amorphous InGaZnO4 (cooled at 3 K/ps), Ga atom (bonded to 4 O; 2.93 Å from the defect) at interstitial H (charge -1; as H on metal; nearest metals Zn at 1.6 Å, Ga at 2.0 Å, Zn at 2.2 Å, Zn at 2.8 Å and Ga at 2.9 Å) | HSE06 on r2SCAN geometries (remark: such values missed their lab check; a learned potential made the glass; usually not the lowest form at this charge) | ⁷¹Ga quadrupole coupling constant (C_Q): -14.0 MHz